PdGeS3 (space group C2/m), Cl on S's site, site 4i at 0.13 0 0.97 by r2SCAN+rVV10 with HSE06 band edges -> number of unpaired electrons in the +1 charge state 0.00, number of unpaired electrons in the 0 charge state 1, number of unpaired electrons in the -1 charge state 0.00